Computed values

With r2SCAN+rVV10, we obtain for magnesium mercury telluride (MgHgTe₂) (#122) (temperature: 300) a lattice thermal conductivity along c at 300 K by the Boltzmann equation in r2SCAN of 0.71 W/(m K). With DFT (r2SCAN), we obtain for calcium hafnium oxide (Ca₂HfO₄) (#61) (temperature: 300) a lattice thermal conductivity along c at 300 K by the Boltzmann equation in r2SCAN of 4.60 W/(m K). With r2SCAN+rVV10, we obtain for ZrGe₂O₆ (#136) (temperature: 300, grain: 20) a lattice thermal conductivity along c at 300 K by the Boltzmann equation in r2SCAN of 11.37 W/(m K). Calculations on ZnSnN₂ (zinc tin nitride) (#156) (temperature: 300) with DFT (r2SCAN) yield a lattice thermal conductivity along c at 300 K by the Boltzmann equation in r2SCAN of 8.18 W/(m K) and a rise in the lattice thermal conductivity in r2SCAN at 300 K with one isotope of each element of 1.5 %. With DFT (r2SCAN), we obtain for zinc beryllium sulfide (Zn₃BeS₄) (#121) (temperature: 300, grain: 20) a lattice thermal conductivity along c at 300 K by the Boltzmann equation in r2SCAN of 19.57 W/(m K). With DFT (r2SCAN), we obtain for Hf3SnO8 (P1) (temperature: 300) a lattice thermal conductivity along c at 300 K by the Boltzmann equation in r2SCAN of 7.26 W/(m K). With r2SCAN+rVV10, we obtain for silver cadmium gallium telluride (AgCdGaTe₃) (#9) (temperature: 300) a lattice thermal conductivity along c at 300 K by the Boltzmann equation in r2SCAN of 1.66 W/(m K). With r2SCAN+rVV10, we obtain for Zr₃Te₄S₂ (#156) (remark: without scattering by electrons; metallic, and in good metals electrons carry most of the heat; the lattice part leaves out scattering by electrons, so may be too high) a lattice thermal conductivity along c at 300 K by the Boltzmann equation in r2SCAN of 0.73 W/(m K). Calculations on defect chalcopyrite zinc gallium telluride (temperature: 300) with DFT (r2SCAN) yield a lattice thermal conductivity along c at 300 K by the Boltzmann equation in r2SCAN of 6.22 W/(m K). Calculations on SrZn2O3 (Cmc21) (temperature: 300) with DFT (r2SCAN) yield a lattice thermal conductivity along c at 300 K by the Boltzmann equation in r2SCAN of 5.22 W/(m K). Calculations on magnesium zinc sulfide (Mg₂ZnS₃) (#36) (temperature: 300) with r2SCAN+rVV10 yield a lattice thermal conductivity along c at 300 K by the Boltzmann equation in r2SCAN of 15.59 W/(m K). With r2SCAN+rVV10, we obtain for wurtzite-stannite copper cadmium germanium sulfide (temperature: 300) a lattice thermal conductivity along c at 300 K by the Boltzmann equation in r2SCAN of 4.64 W/(m K). With DFT (r2SCAN), we obtain for Y₂CSe (#194) (temperature: 300) a lattice thermal conductivity along c at 300 K by the Boltzmann equation in r2SCAN of 7.99 W/(m K) and a rise in the lattice thermal conductivity in r2SCAN at 300 K with one isotope of each element of 4.0 %. Calculations on Cd₄TeSe₃ (#121) (temperature: 300) with r2SCAN+rVV10 yield a lattice thermal conductivity along c at 300 K by the Boltzmann equation in r2SCAN of 3.84 W/(m K). With r2SCAN+rVV10, we obtain for bismuth scandium telluride (BiScTe₃) (#10) (temperature: 300) a lattice thermal conductivity along c at 300 K by the Boltzmann equation in r2SCAN of 0.91 W/(m K). Calculations on YScSiO₅ (#15) (temperature: 300) with DFT (r2SCAN) yield a lattice thermal conductivity along c at 300 K by the Boltzmann equation in r2SCAN of 4.19 W/(m K).